Calculated properties

Crystal  System  Method  Remark  Result
the gas-phase protolysis WCl5 + H2O2 → W(OOH)Cl4 + HCl  -  ωB97X-D3(BJ)  -  molar activation entropy from infinitely separated reactants along the doublet reaction path at 1 bar and 298 K -162.7 J/(mol K); ZPE contribution to ΔH‡ relative to the separated reactants on the doublet surface -8.6 kJ/mol
abstraction reaction IrCl(CO)$_{3}$ + SiCl$_{3}$ → Ir(CO)$_{3}$ + SiCl$_{4}$ in the gas phase  -  ωB97X-D3(BJ)  -  molar activation entropy from infinitely separated reactants along the doublet reaction path at 1 bar and 298 K -190.8 J/(mol K); ZPE contribution to ΔH‡ relative to the separated reactants on the doublet surface 1.0 kJ/mol
protolytic elimination of HF from NbH$_{2}$F$_{3}$ + H$_{2}$ to form NbH$_{3}$F$_{2}$ in the gas phase  -  ωB97X-D3(BJ)  -  entropy of activation at 298 K and 1 bar (singlet pathway, from separated reactants) -115.9 J/(mol K); ZPE(TS) − ΣZPE(isolated reactants) for the singlet path 11.5 kJ/mol
gas-phase reaction Rh(C5H4CH3)(C6H8) + N$_{2}$H$_{4}$ → Rh(NH$_{2}$NH)(C6H8) + C5H5CH3  MeCpH: 1-methylcyclopentadiene, chd: 1,3-cyclohexadiene  ωB97X-D3(BJ)  -  entropy of activation at 298 K and 1 bar (singlet pathway, from separated reactants) -168.1 J/(mol K); ZPE(TS) − ΣZPE(isolated reactants) for the singlet path -8.1 kJ/mol
bimolecular gas-phase exchange SiHCl$_{3}$ + SiF$_{4}$ → SiCl$_{3}$F + SiHF$_{3}$  -  ωB97X-D3(BJ)  -  entropy of activation at 298 K and 1 bar (singlet pathway, from separated reactants) -157.4 J/(mol K); ZPE(TS) − ΣZPE(isolated reactants) for the singlet path 2.4 kJ/mol
Ir(hfac)(CO)$_{2}$ + CH$_{4}$ → IrH(hfac)(CH$_{3}$)(CO)$_{2}$ (gas phase, oxidative addition)  hfac: hexafluoroacetylacetonate  ωB97X-D3(BJ)  -  entropy of activation at 298 K and 1 bar (singlet pathway, from separated reactants) -118.8 J/(mol K); ZPE(TS) − ΣZPE(isolated reactants) for the singlet path -4.8 kJ/mol
H$_{2}$O oxidative addition at Rh(Me-amd)(CO)$_{2}$ forming RhH(Me-amd)(OH)(CO)$_{2}$ in the gas phase  Me-amd: N,N'-dimethylacetamidinate  ωB97X-D3(BJ)  -  entropy of activation at 298 K and 1 bar (singlet pathway, from separated reactants) -147.5 J/(mol K); ZPE(TS) − ΣZPE(isolated reactants) for the singlet path -2.2 kJ/mol
silyl-transfer reaction GeH$_{4}$ + SiH$_{2}$Cl$_{2}$ → GeH$_{3}$SiHCl$_{2}$ + H$_{2}$ in the gas phase  -  ωB97X-D3(BJ)  -  entropy of activation at 298 K and 1 bar (singlet pathway, from separated reactants) -132.9 J/(mol K); ZPE(TS) − ΣZPE(isolated reactants) for the singlet path 0.6 kJ/mol
the gas-phase protolysis SnCl4 + CH3C(O)OH → Sn(CH3C(O)O)Cl3 + HCl  -  ωB97X-D3(BJ)  -  entropy of activation at 298 K and 1 bar (singlet pathway, from separated reactants) -161.0 J/(mol K); ZPE(TS) − ΣZPE(isolated reactants) for the singlet path -7.1 kJ/mol
gas-phase protonolysis Al(CH$_{3}$CH(CH$_{3}$)O)(CH$_{3}$)(NH$_{2}$) + NH$_{3}$ → Al(CH$_{3}$CH(CH$_{3}$)O)(NH$_{2}$)$_{2}$ + CH$_{4}$  -  ωB97X-D3(BJ)  -  entropy of activation at 298 K and 1 bar (singlet pathway, from separated reactants) -150.6 J/(mol K); ZPE(TS) − ΣZPE(isolated reactants) for the singlet path -3.4 kJ/mol
gas-phase reaction Hf(CH3)2Cp2 + SiH3OSiOSiH3 → Hf(Si(CH3)(OSiH3)2)(CH3)Cp2  second reactant: a molecular model of a twofold Si, which is a silylene; surface modeled: silica  ωB97X-D3(BJ)  -  entropy of activation at 298 K and 1 bar (singlet pathway, from separated reactants) -202.5 J/(mol K); ZPE(TS) − ΣZPE(isolated reactants) for the singlet path 6.4 kJ/mol
bimolecular gas-phase exchange AlH$_{2}$F + SiH$_{4}$ → AlH$_{3}$ + SiH$_{3}$F  -  ωB97X-D3(BJ)  -  entropy of activation at 298 K and 1 bar (singlet pathway, from separated reactants) -136.8 J/(mol K); ZPE(TS) − ΣZPE(isolated reactants) for the singlet path 9.8 kJ/mol
the gas-phase protolysis Sn(CH3)4 + N2H4 → Sn(NH2NH)(CH3)3 + CH4  -  ωB97X-D3(BJ)  -  entropy of activation at 298 K and 1 bar (singlet pathway, from separated reactants) -142.9 J/(mol K); ZPE(TS) − ΣZPE(isolated reactants) for the singlet path -9.7 kJ/mol
gas-phase reaction AlMe2(StBu) → AlMe2(SH) + Me2C=CH2  -  PBE0-D3(BJ)  not checked against measurements  activation entropy ΔS‡ at T = 298 K and p = 1 bar for a single step 31 J/(mol K)